Task: estimate the DFT-PBE result for SrGaSi (Pmma) (1 + 1 superlattice).
Answer: formation enthalpy -0.43 eV/atom

Q: What does DFT-PBEsol give for Ca2AsH (P4/mmm)?
A: The atomic volume is 21.3 Å³ per atom.

Q: What does MS2 give for a 2D sheet of molybdenum disulphide (MoS2) (remark: doubtful: it includes the strain energy of another functional's geometry)?
A: The formation enthalpy is -0.91 eV/atom.

Task: estimate the DFT-PBEsol result for GaAlInN3 (Pmm2) ((1+1) SL).
Answer: me* 0.15 m₀

Task: estimate the PET-OMat-S (machine-learned potential) result for NiCoGeSi (Pm).
Answer: atomic volume 12.7 Å³ per atom

Q: What does DFT-PBEsol give for ordered Cd0.5Hg0.5As2 (P2221) ((2+2) SL)?
A: The atomic volume is 25.0 Å³ per atom.

Task: estimate the PET-MAD-S 1.6+D3(BJ) (machine-learned potential) result for MoTeSe (R3m).
Answer: elastic stiffness constant C44 16.78 GPa, maximum zone-centre vibrational frequency of the computational cell 313.3 1/cm and Poisson's ratio (Voigt–Reuss–Hill average) 0.204

Task: estimate the MACE-MPA-0+D3(BJ) (machine-learned potential) result for Mg2CdZnSe2S2 (Cm) (4 + 4 superlattice).
Answer: atomic volume 19.0 Å³ per atom

Q: What does optB86b-vdW give for a 2D sheet of BiSbSeTe2 (2L, parallel orientation, Te eclipsing Te) (remark: doubtful)?
A: The electron affinity (EA) is 4.51 eV.

Q: What does DFT-PBE give for Ni2CoFeMn (Pm) ((1+1) SL)?
A: The magnetic moment per atom is 1.73 μB/atom.

Q: What does MS2 give for HfZrTi2Ge4 (Pmm2) (1 + 1 superlattice) (remark: doubtful: it includes the strain energy of another functional's geometry)?
A: The formation enthalpy is -0.57 eV/atom.

Task: estimate the r2SCAN+D3(BJ) result for a 2D sheet of GaInSeTe.
Answer: formation enthalpy -0.49 eV/atom

Q: What does PBE0@PBE give for a 2D sheet of Bi2Se2Te?
A: The IP is 6.56 eV.

Q: What does DFT (LDA) give for ReTiS2Se2 (P3m1)?
A: The DOS within ~0.4 eV of EF is 0.667 states/eV per atom and the maximum spin magnetic moment on a single atom is 0.001 μ_B.

Task: estimate the DFT-PBE result for Co2Cu2N (P4/mmm).
Answer: a-axis lattice constant 3.865 angstrom, unit-cell edge length c 3.679 angstrom, ρ 7.823 g/cm^3, mean nearest-neighbour distance 2.043 angstrom and average nearest-neighbor distance around Cu (CN = 2) 1.933 angstrom

Task: estimate the PBE+D3(BJ) result for molybdenum sulfide selenide (MoSeS) (Pc) ((2+2) SL).
Answer: ρ 6.192 g/cm^3, mean nearest-neighbour distance 2.439 angstrom, a-axis lattice constant 6.481 angstrom, b-axis lattice constant 6.435 angstrom, unit-cell edge length c 5.569 angstrom and lattice parameter β (conventional cell) 107.1 °

Q: What does optB88-vdW give for Zn4Se2TeS (Pm) ((2+2) SL)?
A: The atomic volume is 24.7 Å³ per atom.

Q: What does PBE+D3(BJ) give for a 2D sheet of GaInSSe (remark: doubtful)?
A: The IP is 5.89 eV.

Q: What does DFT (LDA) give for Al2GaInP4 (Pm) ((2+2) SL)?
A: The directional harmonic mean hole mass ⟨1/mh*⟩⁻¹ is 0.341 m₀.

Q: What does DFT (r2SCAN) give for Zr2Ta2Si3Ge (Pm)?
A: The DOS within ~0.4 eV of EF is 0.409 states/eV per atom.

Task: estimate the DFT-PBEsol result for SnHfPbBaO6 (P4/mmm) ((2+2) SL).
Answer: formation enthalpy -2.49 eV/atom

Q: What does PET-OMAD-S (machine-learned potential) give for WMoTi2CN (Imm2) ((1+1) SL)?
A: The atomic volume is 12.2 Å³ per atom.

Q: What does DFT (r2SCAN) give for HfZrTi2Si2Ge2 (Pm) (1 + 1 superlattice)?
A: The ρ is 7.081 g/cm^3, the mean nearest-neighbour distance is 2.574 angstrom, the a-axis lattice constant is 5.196 angstrom, the b-axis lattice constant is 3.752 angstrom, the unit-cell edge length c is 6.818 angstrom and the lattice parameter β (conventional cell) is 90.12 °.

Task: estimate the DFT (LDA) result for a 2D sheet of WSeTe (two monolayers stacked with a 180° twist, tellurium above tungsten) (remark: doubtful).
Answer: electron affinity (EA) 4.76 eV

Q: What does LDA+U give for a 2D sheet of cobalt dioxide (CoO2) (parallel bilayer, O-on-Co stacking)?
A: The maximum spin magnetic moment on a single atom is 1.075 μ_B and the interlayer binding energy of the bilayer is 0.154 J m⁻².

Task: estimate the DFT (LDA) result for Hf2S2SeTe (Cm).
Answer: theoretical energy gap 0.00 eV

Task: estimate the DFT-PBE result for WO3 (P4/nmm).
Answer: theoretical energy gap 0.62 eV
Experimentally, WO3 (P21/c) has a band gap of 2.7 eV.

Task: estimate the PET-OMat-S (machine-learned potential) result for CoNiCu2Al4 (P4/mmm) (1 + 1 superlattice).
Answer: Hill-averaged shear modulus GH 59.44 GPa, polycrystalline Young's modulus (Hill) 155.9 GPa, elastic stiffness constant C11 175.7 GPa, elastic stiffness constant C12 121.5 GPa, elastic stiffness constant C13 121.0 GPa and elastic stiffness constant C33 161.6 GPa

Q: What does MACE-MPA-0 (machine-learned potential) give for NbTaCN (P3m1)?
A: The atomic volume is 11.3 Å³ per atom.